DFT results

formula  space group  functional  zz component of the Cs electric-field-gradient tensor in its principal axis system [×10²¹ V/m²]  η of the EFG at Cs  modulus of the cesium nuclear quadrupole coupling e²Qq/h [MHz]  maximum cesium nuclear quadrupole resonance (NQR) frequency [MHz]  zz component of the Li electric-field-gradient tensor in its principal axis system [×10²¹ V/m²]  η of the EFG at Li
CeLi2CsCl6  No. 148  r2SCAN+U  -8.73  0.00  0.724  0.155  0.005  0.00